crystal  space group  system  method  substitution energy E_sub [eV]
SiC2N4  Pn-3m  Be substituting for C, 1 in 16  DFT-PBEsol  2.9
triclinic HfSnS3Se  P-1  Cl substitutional on S (site 1 of 3), sublattice concentration 1/12  MACE-MPA-0+D3(BJ) (machine-learned potential)  -0.3
hexagonal MgLa3Bi5  P6_3/mcm  Ge substitutional on Bi (8-fold site), sublattice concentration 1/20  DFT-r2SCAN  0.9
rhombohedral GeTe  -  Ag substitutional on Ge, sublattice concentration 1/16  DFT-PBEsol  0.3